First-principles data

We ran HSE06 on Y3Sc4N7 in Cm, monoclinic (remark: doubtful: it includes the strain energy of another functional's geometry) and found that its ΔE relative to the C2/m ordered structure (48% unlike pairs) is 3.054 meV atom⁻¹.